First-principles data

* ordered Zn₀.₇₅Cd₀.₂₅Se₀.₁₂₅Te₀.₈₇₅ (space group Pmm2, orthorhombic): LDA (remark: doubtful: it includes the strain energy of another functional's geometry) mixing energy relative to Zn₈SeTe₇ and Cd₈SeTe₇ in the Pmm2 structure 17.49 meV/atom